r²SCAN run on Zn5Pd2Ba [Immm, orthorhombic] (remark: metallic, and in good metals electrons carry most of the heat) finished: bulk over shear modulus = 2.58, longitudinal sound speed = 3.17 km/s, transverse sound speed = 1.60 km/s, mean sound speed = 1.79 km/s, Debye temperature = 199 K, minimum lattice thermal conductivity = 0.49 W/(m K)
r²SCAN+rVV10 shifted to the HSE06 gap run on SrHgTc2O8 [P-3m1] finished: refractive index at long wavelengths = 2.00, electronic permittivity = 3.99, refractive index at 589 nm = 2.19, birefringence at long wavelengths = 0.044, birefringence at 589 nm = 0.160, onset of direct absorption at 1 per μm = 2.38 eV
r²SCAN+U run on VZrCa2O6 [P21/c, monoclinic] finished: quadrupole coupling size (Zr) = 26.8 MHz, highest NQR line (Zr) = 7.96 MHz, field gradient Vzz (V) = 7.55 ×10²¹ V/m², field gradient's asymmetry (V) = 0.10, quadrupole coupling size (V) = 9.50 MHz, highest NQR line (V) = 2.03 MHz
r²SCAN run on V2MgAg2BaO8 [P-3, trigonal] finished: field gradient Vzz (Mg) = -0.38 ×10²¹ V/m², field gradient's asymmetry (Mg) = 0.00, quadrupole coupling size (Mg) = 1.83 MHz, highest NQR line (Mg) = 0.549 MHz, field gradient Vzz (V) = 0.181 ×10²¹ V/m², field gradient's asymmetry (V) = 0.00
r²SCAN run on TiAmLiO4 [P4/nmm, tetragonal] finished: net moment = 0.9 μB per atom
r²SCAN run on Ni2Y5Se2 [Cmce, orthorhombic] finished: plasma frequency = 1.87 eV, rms Fermi velocity = 2.13 ×10⁵ m/s, resistivity times mean free path = 32.5 ×10⁻¹⁶ Ω m², lowest plasma frequency = 1.25 eV, highest plasma frequency = 2.25 eV, resistivity times mean free path along best axis = 23.9 ×10⁻¹⁶ Ω m²
r²SCAN+rVV10 shifted to the HSE06 gap run on C17H22N2O2 [P1, triclinic] finished: onset of direct absorption at 1 per μm = 5.06 eV, calculated onset above band gap = 0.62 eV, onset of direct absorption at 10 per μm = 5.23 eV, direct absorption at 589 nm = 0.00 per μm, efficiency of an ideal solar cell 0.5 μm thick by direct absorption = 0.0 %
r²SCAN run on Y2AlSi2 [P4/mbm] finished: interband ε2 (3 eV) = 22, interband ε2 (5 eV) = 8.7